Relaxed structures from a DFT study of interstitial Ga near the interface of amorphous Al2O3 on amorphous InGaZn4O7

They can include metastable forms and reference structures, such as a clean host or a free molecule. Learned potentials proposed many of the starting structures, and made any amorphous part.

A periodic cell (Al52Ga12In11O155Zn44, charge +1), relaxed in r2SCAN:
274
Lattice="11 0 0 0 11 0 0 0 25.5228" pbc="T T T"
Al 3.601 1.363 0.028
Zn 3.557 4.41 0.052
Zn 0.526 1.337 0.175
O 5.493 3.873 0.171
O 8.551 7.765 0.188
Al 10.649 4.595 0.359
Zn 2.234 6.963 0.361
Zn 10.502 7.904 0.449
Zn 5.079 8.647 0.388
Ga 6.633 0.505 0.523
O 6.998 9.737 0.592
In 7.539 5.822 0.658
O 3.199 8.849 0.791
Zn 8.607 2.296 1.442
O 2.971 5.609 1.438
O 5.995 7.199 1.442
O 3.944 1.83 1.704
O 10.411 1.537 1.824
O 7.73 3.98 2.044
O 6.871 1.347 2.141
O 10.822 4.466 2.148
O 0.867 7.585 2.081
In 7.73 8.446 2.121
In 5.676 3.165 2.258
Zn 4.449 6.5 2.379
Zn 1.342 5.68 2.571
O 8.688 6.59 2.579
Zn 2.359 8.866 2.614
Zn 10.68 10.866 2.761
O 9.524 9.327 2.968
O 1.657 10.651 3.023
Ga 3.054 0.918 3.053
Zn 0.329 2.749 3.146
O 4.81 4.829 3.294
Zn 10.45 7.625 3.474
In 8.925 4.779 3.609
O 3.783 7.884 3.624
O 6.948 9.559 3.669
O 2.142 2.383 3.803
Zn 6.294 0.597 3.863
O 4.384 10.927 3.852
O 5.471 2.473 4.351
O 1.908 5.426 4.441
Zn 5.271 8.905 4.432
Ga 8.642 9.975 4.622
O 10.163 3.321 4.673
In 3.384 3.804 4.686
O 10.278 0.112 4.774
Zn 5.728 5.665 4.767
O 0.898 8.334 4.808
O 9.91 6.289 5.043
Zn 2.573 7.251 5.04
Zn 1.054 10.284 5.061
O 7.55 4.958 5.252
O 7.669 0.409 5.363
O 6.316 7.301 5.516
Zn 4.277 0.369 5.743
In 0.331 4.767 5.729
Zn 9.412 1.555 5.859
Ga 8.094 6.801 5.868
O 8.849 8.614 5.88
In 6.42 3.174 6.126
O 4.653 4.625 6.076
O 2.406 0.112 6.178
O 5.16 9.649 6.248
In 10.729 7.893 6.532
O 1.779 3.497 6.582
O 3.229 7.665 6.803
Zn 1.5 1.58 6.949
Zn 6.668 10.747 6.925
O 5.391 1.392 7.006
O 8.199 2.483 7.098
Zn 5.204 7.927 7.13
O 0.483 6.096 7.413
O 10.675 1.407 7.513
Zn 2.755 9.519 7.452
O 0.785 9.279 7.558
O 8.605 6.754 7.736
Zn 4.668 5.045 7.997
O 6.185 3.897 8.187
Zn 2.254 6.751 8.197
Zn 4.206 1.11 8.517
Zn 9.704 2.808 8.498
Ga 1.959 3.769 8.461
Zn 0.021 10.76 8.485
Zn 7.312 5.404 8.617
O 5.747 6.731 8.569
Zn 6.951 2.16 8.683
O 6.912 9.981 8.665
O 2.54 2.038 8.77
O 3.039 5.111 8.891
O 3.883 10.22 8.878
Zn 10.291 5.597 8.959
In 8.13 8.373 9.01
O 0.386 3.837 9.422
O 8.771 4.426 9.379
O 9.509 9.89 9.538
O 5.615 1.355 9.919
O 8.543 1.899 9.935
O 2.541 7.619 9.858
O 1.176 10.858 10.043
Zn 5.662 10.299 10.154
O 10.621 6.825 10.392
Zn 5.455 7.188 10.432
Ga 8.697 0.198 10.607
In 2.87 9.552 10.629
In 2.029 1.626 10.822
O 7.513 7.482 10.791
Ga 8.355 3.493 11.056
Ga 1.303 7.112 11.096
Zn 10.81 9.599 11.059
Ga 5.274 2.542 11.277
O 6.577 3.85 11.346
O 4.869 8.877 11.3
O 3.571 3.158 11.363
Zn 0.372 4.373 11.403
O 7.245 10.644 11.64
O 3.26 0.252 11.8
Zn 9.2 6.746 11.811
O 10.061 0.222 11.851
O 1.301 8.748 11.94
O 9.521 4.63 11.956
O 5.006 6.154 12.034
O 0.755 2.593 12.18
Zn 3.536 4.917 12.179
O 1.678 5.658 12.164
O 9.475 8.629 12.442
Zn 7.529 8.802 12.38
O 8.434 2.173 12.698
Ga 10.252 1.701 12.823
Zn 6.578 5.283 12.817
O 5.467 1.483 12.929
Ga 7.202 0.865 13.087
Zn 4.649 7.8 13.068
Al 3.925 0.521 13.358
Zn 0.04 8.839 13.539
O 8.162 6.298 13.591
Zn 9.401 4.751 13.946
O 2.936 7.515 13.936
Zn 1.675 2.982 14.083
Al 1.756 6.003 14.128
O 6.452 8.399 14.073
O 3.177 1.778 14.24
Zn 4.657 3.094 14.222
O 3.071 4.602 14.194
O 0.292 7.108 14.263
O 4.208 10.014 14.316
O 6.152 4.284 14.351
O 0.441 4.546 14.384
O 10.721 1.579 14.582
O 7.168 10.862 14.648
O 1.248 9.949 14.668
Al 7.727 7.385 14.944
Al 2.763 8.977 14.902
Al 5.771 9.812 15.23
Ga 9.39 2.971 15.41
Al 0.294 0.185 15.526
O 9.154 8.005 15.844
Al 6.027 4.888 16.012
Al 10.966 7.081 15.968
O 9.671 10.569 16.024
Al 8.056 0.242 16.148
Al 3.287 4.465 16.145
O 4.472 5.842 16.108
O 1.633 5.979 16.104
O 8.048 1.943 16.163
O 1.887 3.332 16.206
O 4.747 3.297 16.247
Al 0.47 4.519 16.23
O 7.044 6.447 16.268
O 5.364 0.236 16.581
O 3.142 8.522 16.557
O 10.109 5.732 16.686
O 6.324 8.95 16.69
O 0.941 0.657 16.996
O 10.453 3.24 17.036
Al 9.759 9.147 17.039
O 7.394 4.221 17.087
O 0.372 8.448 17.054
Al 4.846 1.82 17.189
Al 1.656 2.118 17.461
Al 8.534 5.516 17.509
Al 3.557 6.566 17.489
Al 7.759 2.632 17.771
Al 6.458 7.54 17.846
Al 1.947 8.765 17.837
O 7.68 10.96 17.861
O 3.292 1.582 17.966
O 3.17 4.818 17.959
Al 6.023 10.275 18.023
O 6.117 2.356 18.386
O 5.059 6.659 18.501
O 2.437 7.304 18.646
O 7.789 6.674 18.65
O 9.498 9.487 18.739
O 9.024 1.948 18.84
O 1.21 3.025 18.917
O 2.175 10.132 18.879
Al 10.352 3.21 18.978
O 9.155 4.58 19.035
O 6.005 8.877 19.123
Al 8.976 0.198 19.27
Al 3.284 0.431 19.306
O 5.041 0.162 19.366
Al 2.553 4.257 19.491
Al 5.656 3.171 19.864
O 6.451 4.729 20.1
O 1.156 5.346 20.065
Al 5.216 5.998 20.125
Al 10.009 8.511 20.099
O 3.886 3.129 20.159
Al 8.224 5.632 20.157
O 0.733 8.46 20.204
O 10.658 0.305 20.308
Al 2.019 7.03 20.351
O 9.422 6.964 20.501
Al 1.159 10.198 20.468
Al 5.035 8.694 20.603
O 7.769 10.988 20.584
O 3.59 5.617 20.658
Al 6.08 0.404 20.891
O 2.422 0.475 20.859
O 10.558 3.088 20.871
O 3.308 8.377 21.007
O 5.825 2.105 21.246
O 5.854 7.22 21.238
Al 0.587 4.404 21.419
O 9.451 9.206 21.642
Al 10.726 1.515 21.673
O 5.299 10.035 21.69
Al 4.131 2.666 21.924
O 8.355 5.562 22.03
O 2.197 3.778 22.074
O 1.826 6.661 22.153
Al 9.017 7.315 22.206
Al 8.409 10.555 22.244
O 0.919 10.1 22.413
Al 3.278 5.376 22.536
O 9.23 1.205 22.554
Al 2.305 0.345 22.651
O 4.679 4.117 22.849
Al 2.965 8.099 22.776
O 3.906 1.176 22.864
O 6.836 0.348 23.035
O 1.027 1.667 22.961
O 10.784 4.817 22.965
Al 5.963 7.245 23.12
O 7.634 7.926 23.058
O 4.196 6.859 23.196
Al 8.942 4.597 23.345
O 10.424 7.521 23.291
O 7.531 3.408 23.409
Al 10.601 9.333 23.421
Al 5.057 10.585 23.417
O 3.246 9.851 23.511
Al 7.881 1.696 23.583
Al 0.801 6.379 23.669
Al 1.6 3.308 23.803
O 8.959 9.982 23.908
Al 6.017 4.228 24.013
O 2.254 5.124 24.109
O 5.747 8.89 24.109
O 6.5 5.891 24.238
O 1.909 7.886 24.241
Al 7.699 8.912 24.569
O 2.971 2.769 24.796
Al 2.105 9.577 25.032
O 5.036 0.417 25.109
O 0.352 3.177 25.127
O 9.052 4.759 25.124
O 0.277 9.552 25.137
O 8.001 1.496 25.302
O 0.317 6.154 25.436
O 2.153 0.336 25.473

A periodic cell (Al52Ga12In11O155Zn44, charge +1), relaxed in r2SCAN:
274
Lattice="11 0 0 0 11 0 0 0 25.5228" pbc="T T T"
Al 3.624 1.359 0.037
Zn 3.58 4.391 0.058
Zn 0.546 1.33 0.172
O 5.516 3.871 0.176
O 8.575 7.775 0.192
Zn 2.294 6.933 0.312
Al 10.677 4.592 0.352
Zn 10.532 7.912 0.439
Zn 5.095 8.654 0.381
Ga 6.653 0.515 0.515
O 7.017 9.746 0.587
In 7.57 5.838 0.659
O 3.214 8.838 0.785
Zn 8.617 2.318 1.427
O 2.993 5.606 1.442
O 6.009 7.214 1.443
O 3.961 1.857 1.704
O 10.419 1.556 1.816
O 7.744 3.995 2.049
O 6.883 1.363 2.132
O 10.834 4.479 2.145
O 0.858 7.606 2.085
In 7.735 8.466 2.123
In 5.694 3.186 2.263
Zn 4.463 6.518 2.382
Zn 1.346 5.709 2.55
O 8.678 6.606 2.584
Zn 2.359 8.874 2.595
Zn 10.675 10.887 2.745
Ga 3.049 0.94 3.031
O 9.524 9.351 2.976
O 1.657 10.666 3.01
Zn 0.32 2.771 3.146
O 4.833 4.855 3.307
Zn 10.453 7.649 3.478
In 8.909 4.804 3.626
O 3.786 7.904 3.623
O 6.95 9.588 3.675
O 2.141 2.405 3.786
O 4.382 10.954 3.831
Zn 6.296 0.621 3.853
O 5.486 2.495 4.355
O 1.917 5.464 4.428
Zn 5.262 8.941 4.429
Ga 8.644 10.017 4.621
O 10.153 3.352 4.683
In 3.384 3.832 4.664
O 10.275 0.158 4.767
Zn 5.73 5.697 4.796
O 0.911 8.376 4.813
O 9.898 6.334 5.037
Zn 2.585 7.285 5.05
Zn 1.057 10.329 5.025
O 7.549 4.986 5.289
O 7.667 0.448 5.372
O 6.318 7.342 5.535
Zn 4.257 0.425 5.711
In 0.333 4.814 5.703
Zn 9.397 1.581 5.882
Ga 8.102 6.859 5.867
O 8.864 8.667 5.887
O 4.635 4.644 6.081
O 2.393 0.146 6.165
In 6.402 3.192 6.153
O 5.113 9.697 6.237
O 1.771 3.505 6.537
In 10.751 7.962 6.534
O 3.223 7.713 6.822
Zn 1.46 1.591 6.931
Zn 6.637 10.793 6.918
O 5.357 1.428 6.988
O 8.175 2.486 7.161
Zn 5.219 8.002 7.157
O 0.498 6.15 7.365
Zn 2.752 9.573 7.44
O 10.649 1.44 7.532
O 0.77 9.349 7.6
O 8.59 6.832 7.742
Zn 4.621 5.08 7.993
O 6.153 3.949 8.209
Zn 2.243 6.793 8.208
Ga 1.936 3.794 8.397
Zn 4.221 1.179 8.518
Zn 9.693 2.859 8.514
Zn 10.971 10.802 8.542
Zn 7.259 5.503 8.563
O 5.673 6.748 8.577
O 6.803 9.881 8.596
O 2.52 2.069 8.757
Zn 6.993 2.289 8.774
O 2.995 5.127 8.904
Zn 10.241 5.71 8.898
O 3.815 10.304 8.926
In 8.218 8.476 9.031
O 0.328 3.93 9.291
O 8.72 4.525 9.32
O 9.423 10.092 9.643
O 5.664 1.372 9.91
O 2.536 7.63 9.888
O 8.559 2.086 10.118
O 10.59 7.175 10.101
Zn 5.616 10.265 10.118
O 1.066 10.927 10.136
Zn 5.421 7.226 10.434
In 2.784 9.563 10.638
Ga 8.582 0.351 10.718
In 2.088 1.649 10.811
O 7.471 7.58 10.777
Ga 1.192 7.183 11.041
Ga 8.474 3.79 11.086
Zn 0.456 4.38 11.245
Ga 5.34 2.499 11.326
O 3.646 3.152 11.343
O 4.793 8.876 11.317
Zn 10.743 9.875 11.271
O 6.675 3.797 11.533
Zn 9.224 6.989 11.592
O 7.132 10.626 11.646
O 9.694 5.105 11.667
O 3.086 0.188 11.888
O 0.798 2.672 12.045
O 5.002 6.126 12.047
O 1.197 8.772 11.967
O 9.784 0.423 12.097
Zn 3.487 4.921 12.097
O 1.637 5.703 12.097
O 9.426 8.705 12.502
Zn 7.457 8.807 12.453
O 5.285 1.36 12.893
Ga 10.358 1.902 12.942
Zn 6.558 5.339 12.86
O 9.054 3.223 13.111
Zn 4.576 7.785 13.063
Ga 7.065 0.732 13.182
Al 3.83 0.388 13.411
Zn 0.017 8.733 13.614
Zn 9.768 5.172 13.692
O 8.117 6.222 13.655
O 2.864 7.391 13.943
O 3.064 4.499 14.129
Al 1.723 5.882 14.103
O 6.378 8.27 14.088
Zn 1.672 2.77 14.181
Zn 4.532 3.004 14.223
O 0.148 6.909 14.207
Ga 7.667 2.711 14.254
O 0.369 4.353 14.348
O 4.165 9.858 14.331
O 0.175 1.432 14.45
O 3.188 1.606 14.409
O 6.352 4.071 14.414
O 7.125 10.627 14.715
O 1.246 9.745 14.781
Al 7.677 7.32 14.993
Al 2.754 8.819 14.954
Al 5.709 9.709 15.301
Al 0.392 0.125 15.547
O 8.096 1.971 15.948
O 9.133 7.926 15.863
O 9.727 10.51 15.941
Al 8.14 0.231 16.035
O 1.533 5.842 16.037
Al 10.919 6.92 15.972
Al 5.996 4.811 16.103
O 4.446 5.767 16.083
O 1.906 3.253 16.193
O 4.75 3.266 16.216
Al 0.368 4.305 16.175
Al 3.23 4.42 16.187
O 6.984 6.369 16.293
O 9.974 5.521 16.485
O 5.273 0.15 16.582
O 3.152 8.351 16.597
O 6.316 8.874 16.73
Al 9.789 9.104 16.998
O 0.928 0.563 17.077
O 7.393 4.135 17.085
O 0.35 8.282 17.074
Al 4.771 1.759 17.168
O 10.721 3.12 17.284
Al 1.46 2.138 17.528
Al 8.528 5.418 17.521
Al 3.595 6.54 17.513
Al 7.794 2.501 17.641
O 7.692 0.032 17.754
O 3.227 1.585 17.949
Al 6.481 7.505 17.889
Al 1.924 8.669 17.866
O 3.165 4.792 17.971
Al 6.046 10.261 18.009
O 6.122 2.298 18.301
O 5.087 6.612 18.519
O 7.823 6.631 18.631
O 2.452 7.231 18.673
O 9.49 9.487 18.692
O 9.008 1.947 18.831
O 2.208 10.058 18.863
Al 10.385 3.197 19.05
O 9.21 4.59 19.044
O 1.305 2.92 19.144
O 6.05 8.866 19.141
Al 9.006 0.203 19.243
O 5.038 0.141 19.338
Al 3.265 0.414 19.252
Al 2.578 4.201 19.527
Al 5.733 3.126 19.801
O 6.494 4.699 20.083
O 1.164 5.326 20.079
Al 10.004 8.516 20.071
O 3.976 3.13 20.158
Al 8.257 5.615 20.159
Al 5.236 5.946 20.152
O 0.731 8.437 20.168
O 10.674 0.292 20.287
Al 2.023 6.988 20.367
Al 1.18 10.17 20.447
O 9.415 6.977 20.491
O 7.785 10.957 20.546
Al 5.051 8.666 20.603
O 3.605 5.593 20.678
O 2.442 0.437 20.827
Al 6.092 0.369 20.842
O 10.509 3.083 20.934
O 3.324 8.357 21.008
O 5.911 2.078 21.205
O 5.87 7.189 21.241
Al 0.6 4.375 21.425
O 9.47 9.204 21.627
Al 10.75 1.488 21.672
O 5.33 10.013 21.679
Al 4.244 2.646 21.898
O 8.384 5.557 22.031
O 2.209 3.781 22.08
O 1.843 6.656 22.164
Al 9.033 7.315 22.199
Al 8.417 10.541 22.226
O 0.941 10.085 22.388
O 9.249 1.176 22.543
Al 3.298 5.357 22.544
Al 2.344 0.334 22.611
O 3.957 1.16 22.816
O 4.722 4.102 22.847
Al 2.982 8.092 22.773
O 6.86 0.331 23.037
O 1.062 1.645 22.953
O 10.809 4.823 22.974
Al 5.98 7.237 23.124
O 7.649 7.923 23.054
O 4.213 6.851 23.205
Al 8.972 4.587 23.341
O 10.439 7.522 23.287
O 7.56 3.398 23.41
Al 10.621 9.334 23.405
Al 5.086 10.586 23.402
O 3.264 9.857 23.507
Al 7.907 1.683 23.571
Al 0.809 6.373 23.663
Al 1.637 3.29 23.795
O 8.979 9.973 23.896
Al 6.051 4.223 24.021
O 2.287 5.12 24.123
O 5.765 8.888 24.107
O 6.525 5.889 24.246
O 1.922 7.892 24.236
Al 7.72 8.913 24.564
O 3.012 2.752 24.776
Al 2.124 9.581 25.028
O 5.055 0.419 25.102
O 0.389 3.171 25.123
O 9.076 4.752 25.126
O 0.297 9.567 25.121
O 8.027 1.496 25.294
O 0.343 6.156 25.436
O 2.18 0.331 25.515

A periodic cell (Al52Ga12In11O155Zn44, charge +3), relaxed in HSE06:
274
Lattice="11 0 0 0 11 0 0 0 25.5228" pbc="T T T"
Al 3.642 1.344 0.028
Zn 3.609 4.401 0.034
Zn 0.57 1.333 0.141
O 5.556 3.909 0.153
O 8.568 7.746 0.185
Al 10.699 4.593 0.338
Zn 2.292 6.946 0.31
Zn 10.535 7.904 0.385
Zn 5.115 8.65 0.366
Ga 6.671 0.5 0.494
In 7.561 5.829 0.628
O 7.023 9.73 0.58
O 3.226 8.824 0.762
Zn 8.638 2.324 1.376
O 3.019 5.615 1.425
O 6.042 7.206 1.431
O 3.996 1.855 1.693
O 10.447 1.571 1.801
O 7.78 4.014 2.038
O 6.898 1.375 2.1
O 10.864 4.488 2.13
O 0.884 7.607 2.087
In 7.755 8.459 2.113
In 5.742 3.198 2.217
Zn 4.476 6.54 2.359
Zn 1.373 5.711 2.531
O 8.72 6.638 2.638
Zn 2.376 8.887 2.569
Zn 10.685 10.905 2.725
Ga 3.086 0.963 3.027
O 9.536 9.371 2.967
O 1.693 10.692 3.006
Zn 0.351 2.788 3.132
O 4.893 4.872 3.267
Zn 10.466 7.668 3.454
In 8.953 4.813 3.608
O 3.814 7.925 3.62
O 6.976 9.593 3.654
Zn 6.322 0.648 3.829
O 2.189 2.426 3.807
O 4.406 10.998 3.874
O 5.52 2.542 4.336
O 1.956 5.456 4.424
Zn 5.286 8.985 4.406
In 3.466 3.865 4.571
Ga 8.663 10.021 4.603
O 10.207 3.4 4.677
O 10.294 0.171 4.758
Zn 5.799 5.697 4.76
O 0.952 8.416 4.824
Zn 2.606 7.292 5.028
Zn 1.098 10.379 4.972
O 9.954 6.36 5.081
O 7.601 4.998 5.282
O 7.68 0.448 5.352
O 6.371 7.346 5.506
In 0.389 4.83 5.701
Zn 4.239 0.412 5.751
Ga 8.159 6.88 5.835
Zn 9.405 1.56 5.883
O 8.905 8.692 5.897
O 4.638 4.678 6.049
In 6.419 3.213 6.12
O 2.37 0.148 6.227
O 5.138 9.69 6.258
In 10.799 7.981 6.507
O 1.745 3.557 6.671
O 3.223 7.659 6.837
Zn 6.635 10.82 6.891
O 5.344 1.454 7.02
Zn 1.461 1.638 6.967
O 8.173 2.491 7.131
Zn 5.199 7.932 7.054
O 0.535 6.159 7.398
Zn 2.762 9.545 7.445
O 10.655 1.384 7.572
O 8.596 6.872 7.742
O 0.817 9.204 7.755
Zn 4.606 5.097 7.948
O 6.149 3.962 8.17
Zn 2.235 6.832 8.272
Zn 4.15 1.18 8.534
Zn 9.68 2.82 8.493
Ga 1.917 3.811 8.508
Zn 7.265 5.51 8.453
O 5.686 6.769 8.541
Zn 0.057 10.753 8.575
Zn 6.892 2.217 8.675
O 6.961 10.152 8.678
Zn 10.271 5.695 8.849
O 2.483 2.09 8.87
In 8.167 8.535 8.936
O 3.82 10.288 8.925
O 3.056 5.108 9.089
O 8.727 4.564 9.278
O 0.319 3.915 9.41
O 9.507 9.983 9.649
O 5.592 1.411 9.93
O 8.49 2.058 10.031
O 2.556 7.629 9.967
Zn 5.614 10.353 10.106
O 1.113 10.934 10.212
O 10.63 6.819 10.36
Zn 5.497 7.314 10.386
Ga 8.613 0.309 10.586
O 7.507 7.664 10.724
In 2.811 9.613 10.666
In 2.001 1.692 10.926
Ga 8.315 3.756 10.9
Ga 1.233 7.192 11.136
Zn 3.467 5.106 11.223
Ga 5.274 2.526 11.333
Zn 0.327 4.435 11.344
O 4.833 8.95 11.27
Zn 10.754 9.825 11.316
O 3.584 3.178 11.411
O 6.586 3.838 11.46
Zn 9.107 6.875 11.581
O 7.209 10.705 11.659
O 3.23 0.293 11.868
O 9.475 4.762 11.927
O 4.958 6.167 11.927
O 9.836 0.418 11.957
O 1.228 8.78 12.024
O 1.727 5.685 12.129
O 0.672 2.717 12.239
Zn 7.553 8.875 12.45
O 9.491 8.596 12.538
Zn 6.459 5.318 12.829
O 5.457 1.505 12.981
Ga 10.184 1.821 13.02
Zn 4.691 7.875 12.982
Ga 7.177 0.814 13.148
O 8.341 2.237 13.27
Al 3.95 0.49 13.409
O 7.959 6.375 13.591
Zn 0.035 8.595 13.683
Zn 9.685 5.537 13.79
O 2.995 7.552 13.88
Al 2.075 6.037 14.048
O 6.371 8.433 14.043
Zn 1.661 2.67 14.141
O 2.819 4.381 14.242
O 0.239 6.657 14.246
Zn 4.524 3.127 14.253
O 3.237 1.656 14.409
O 6.373 4.143 14.445
O 4.207 9.989 14.351
O 0.135 1.394 14.471
O 9.8 3.875 14.741
O 7.186 10.779 14.655
O 1.226 9.702 14.78
Ga 8.019 3.297 14.892
Al 7.559 7.419 15.016
Al 2.825 8.937 14.963
Al 5.765 9.831 15.283
Al 0.346 0.057 15.552
O 9.085 7.835 15.848
O 1.843 6.01 15.948
O 4.324 5.73 15.99
O 9.701 10.449 15.971
Al 8.115 0.197 16.124
O 7.894 1.897 16.059
Al 2.973 4.463 16.139
Al 5.887 4.881 16.104
Al 0.249 6.766 16.095
O 1.447 3.305 16.204
O 4.689 3.302 16.226
O 6.751 6.465 16.221
Al 10.744 3.871 16.252
O 5.372 0.204 16.595
O 3.186 8.443 16.593
O 6.449 8.95 16.662
O 7.577 4.219 16.838
O 10.239 5.519 16.796
O 0.952 0.576 17.025
O 0.391 8.266 17.042
Al 9.765 8.986 16.987
Al 4.919 1.83 17.194
O 9.911 2.936 17.391
Al 3.524 6.499 17.425
Al 1.646 2.034 17.518
Al 8.038 2.603 17.731
Al 8.662 5.402 17.652
Al 6.423 7.484 17.796
O 7.746 10.965 17.839
O 3.322 1.585 17.938
O 3.054 4.734 17.913
Al 1.96 8.695 17.873
Al 6.087 10.271 18.025
O 6.24 2.471 18.272
O 5.053 6.513 18.411
O 7.782 6.609 18.574
O 2.438 7.208 18.626
O 9.528 9.422 18.687
O 1.143 2.947 18.934
O 2.262 10.086 18.857
O 5.892 8.818 19.036
O 8.847 1.876 19.191
Al 10.26 3.064 19.201
O 9.106 4.527 19.179
Al 8.974 0.112 19.312
O 5.128 0.21 19.337
Al 3.355 0.409 19.28
Al 2.529 4.191 19.488
Al 5.748 3.14 19.812
O 3.952 3.119 20.12
O 6.457 4.734 20.109
O 1.152 5.284 20.078
Al 5.195 5.966 20.09
O 0.767 8.421 20.132
Al 10.041 8.499 20.086
Al 8.159 5.641 20.218
O 10.704 0.247 20.288
Al 2.045 6.958 20.341
Al 1.218 10.157 20.442
O 9.341 6.999 20.476
O 3.578 5.594 20.631
Al 5.024 8.672 20.581
O 7.761 10.774 20.592
O 2.466 0.455 20.816
Al 6.133 0.375 20.92
O 10.6 3.022 20.994
O 3.306 8.344 20.979
O 5.902 2.094 21.208
O 5.865 7.198 21.179
Al 0.624 4.37 21.46
Al 10.777 1.407 21.711
O 9.559 9.187 21.663
O 5.279 10.014 21.658
Al 4.216 2.652 21.885
O 2.237 3.749 22.072
O 8.389 5.571 22.06
O 1.844 6.629 22.14
Al 9.048 7.312 22.207
Al 8.421 10.468 22.253
O 0.973 10.082 22.369
O 9.25 1.117 22.531
Al 3.308 5.353 22.521
Al 2.369 0.327 22.608
Al 2.982 8.081 22.747
O 3.964 1.163 22.815
O 4.727 4.105 22.823
O 6.846 0.325 22.985
O 1.085 1.615 22.983
O 10.814 4.822 22.978
O 7.646 7.963 23
Al 5.988 7.243 23.079
O 4.226 6.849 23.153
O 10.449 7.499 23.297
O 7.584 3.392 23.393
Al 8.986 4.588 23.352
Al 10.639 9.317 23.378
Al 5.076 10.569 23.395
Al 7.909 1.668 23.533
O 3.274 9.848 23.493
Al 0.831 6.36 23.656
Al 1.669 3.277 23.8
O 8.985 9.944 23.913
Al 6.07 4.233 23.981
O 2.305 5.109 24.099
O 5.774 8.879 24.089
O 6.543 5.9 24.202
O 1.939 7.88 24.208
Al 7.716 8.889 24.56
O 3.034 2.748 24.788
Al 2.138 9.574 25.005
O 5.07 0.404 25.092
O 0.409 3.177 25.11
O 9.089 4.75 25.131
O 0.317 9.554 25.09
O 8.025 1.482 25.257
O 0.369 6.153 25.43
O 2.201 0.317 25.514
